DFT results

PET-OMat-S (machine-learned potential) run on orthorhombic GaIn2P3 in Imm2, no. 44, -0.8% strain applied along the [001] axis finished: lowest zone-centre optic mode frequency (negative when imaginary) = 66.53 cm⁻¹
AM05 run on tetragonal LaTeCl in P4/nmm, no. 129, -1.2% strain applied along the [110] axis finished: calculated band-gap energy = 0.5 eV
revPBE run on Mn3Zn2Ga in P4/mmm finished: density of states within about 0.2 eV of the Fermi energy = 0.664 states/eV per atom, spin polarization P close to the Fermi level = -46.04 %, maximum atom-resolved spin moment = 3.060 μB
GGA-PBEsol run on tetragonal V2TiN3 in I4/mmm, no. 139 (remark: doubtful) finished: ΔHf = -1.4 eV atom⁻¹
LDA run on rhombohedral Pt3PbCaO8 in R3m, no. 160, +1.5% strain applied along the [11-20] axis finished: E_strain = 1.344 meV per atom, uniaxial stress (tension positive) = 2.259 GPa
LDA run on VTe2, freestanding sheet (remark: doubtful) finished: density of states within about 0.2 eV of the Fermi energy = 0.895 states/eV per atom, maximum atom-resolved spin moment = 0.061 μB
MACE-MPA-0 (machine-learned potential) run on rhombohedral Ru2BiNaO6 in R3, no. 146 (remark: without LO-TO splitting) finished: highest-frequency Γ mode without LO–TO splitting = 551 cm⁻¹
GGA-PBEsol run on hexagonal MoMg2C2F in P-6m2, no. 187 finished: volume = 12 Å³/atom